1. Sc₃In₂AlN₆ [#38]: r²SCAN heat of formation -1.2 eV atom⁻¹
2. VRh₃Ga₂ [#123]: r²SCAN heat of formation -0.6 eV atom⁻¹
3. WGeSi [P4/mmm]: HSE06 (remark: doubtful: it includes the strain energy of another functional's geometry) heat of formation -0.1 eV atom⁻¹
4. Sc2Ni2Si [Immm]: HSE06 (remark: doubtful: it includes the strain energy of another functional's geometry) heat of formation -0.8 eV atom⁻¹
5. YPdAl2 [Cmcm]: vdW-DF-cx (remark: doubtful: it includes the strain energy of another functional's geometry) heat of formation -0.8 eV atom⁻¹
6. ordered GeS₀.₅Se₁.₅ [#5]: LDA heat of formation -0.3 eV atom⁻¹
7. Sn₄Ge₇Si [#156]: GAM (remark: doubtful: it includes the strain energy of another functional's geometry) heat of formation 0.2 eV atom⁻¹
8. RuNiSn4 [R-3m]: LDA (remark: doubtful: it includes the strain energy of another functional's geometry) heat of formation -0.2 eV atom⁻¹
9. ordered Ta₀.₅Nb₀.₅Ru [#123]: GGA-PBEsol heat of formation -0.3 eV atom⁻¹
10. ordered Ba₀.₅Ca₀.₅ZnAl [#164]: r²SCAN heat of formation -0.3 eV atom⁻¹
11. CsYO₂ [#166]: r²SCAN heat of formation -2.9 eV atom⁻¹
12. PdTa₂S₄Se₂ [#12]: HSE06+D3(BJ) heat of formation -1.0 eV atom⁻¹
13. Hf2Zr2S3Se5 [P3m1]: LDA (remark: doubtful: it includes the strain energy of another functional's geometry) heat of formation -1.5 eV atom⁻¹
14. Gd5YAg4Al2 [I4/mmm]: r²SCAN heat of formation -0.3 eV atom⁻¹
15. IrGaS [#31]: RPA@r2SCAN heat of formation -0.5 eV atom⁻¹
16. Rb₂NaZnF₆ [#225]: LDA (remark: doubtful: it includes the strain energy of another functional's geometry) heat of formation -2.6 eV atom⁻¹
17. ordered Zn₀.₅Cd₀.₅Se [#123]: PET-OMat-S (machine-learned potential) heat of formation -0.4 eV atom⁻¹
18. CaPtF [#166]: BLYP (remark: doubtful: it includes the strain energy of another functional's geometry) heat of formation -2.5 eV atom⁻¹
19. SnGe₄Si₇ [#156]: r²SCAN heat of formation 0.1 eV atom⁻¹
20. CuAgGa₄As₂Te₄ [#21]: vdW-DF2 heat of formation -0.3 eV atom⁻¹
21. Zn₂Ge [#225]: HSE06 heat of formation 0.1 eV atom⁻¹
22. Ca₂GeS₃ [#164]: HSE06 heat of formation -1.5 eV atom⁻¹
23. Mg₂AuSn [#123]: LDA heat of formation -0.4 eV atom⁻¹
24. Cu₂SiTe₃ [#36]: r²SCAN heat of formation -0.1 eV atom⁻¹
25. LaLuNb₂O₈ [#82]: MACE-MPA-0 (machine-learned potential) heat of formation -3.3 eV atom⁻¹
26. NbPt [#129]: r²SCAN heat of formation -0.5 eV atom⁻¹
27. ZrIn₂Zn [#139]: PET-OMat-S (machine-learned potential) heat of formation -0.2 eV atom⁻¹
28. ordered In₂Se₁.₅S₁.₅ [#8]: optB88-vdW (remark: doubtful: it includes the strain energy of another functional's geometry) heat of formation -0.6 eV atom⁻¹
29. AuSnSb [#216]: LDA heat of formation -0.1 eV atom⁻¹
30. CuAgZnTiS₄ [#82]: r²SCAN heat of formation -0.9 eV atom⁻¹
31. Pt₃Au [#123]: HSE06 heat of formation 0.0 eV atom⁻¹
32. NaSnGaF₆ [#149]: LAK (remark: doubtful: it includes the strain energy of another functional's geometry) heat of formation -2.9 eV atom⁻¹